Simulation summary

(101)-oriented alpha-cristobalite SiO₂ with 4.9 Q3 Si-OH surface sites per nm², band of the Si-O stretch of OH bonded to Si (mixed with the bend of OH bonded to Si; motion of the slab's own bonds; 6 modes per cell) at the reacting site before the step La-O-H* + HfCl4 → La-O-HfCl3* + HCl (earlier: LaCp3 binds at O-H and loses Cp as CpH, then H2O replaces the grafted group's Cp with OH, releasing CpH (twice)), lateral cell size 1.6 nm² / rev-vdW-DF2 (remark: other bonds also changed, which the equation doesn't show) / mean bond distance of the stretching bonds 1.650 Å
β-Si₃N₄(0001) surface terminated with 6.0 NH₂ and 6.0 NH per nm², band of the symmetric N-H stretch of hydrogen-bonded NH2 bonded to Hf and Si (one mode per cell) at the reacting site after the step N-H* + HfCl4 → N-HfCl3* + HCl, lateral cell size 1.5 nm² / rev-vdW-DF2 (remark: the product may have lower forms) / mean bond distance of the stretching bonds 1.031 Å